Computed values

With one-shot HSE06 on r2SCAN+rVV10 orbitals and geometries, we obtain for a free-standing (001) film of 6 cation layers cut from monoclinic (P21/c) ZrO2 (2×1 cell, bare, doped with 2 Lu for Zr and 1 O vacancy per 54 Å² cell, dopants in the outermost cation layer) (remark: not checked against measurements) a solution energy of Lu taking up bixbyite Lu2O3 and giving off monoclinic ZrO2 of 0.197 eV per Lu.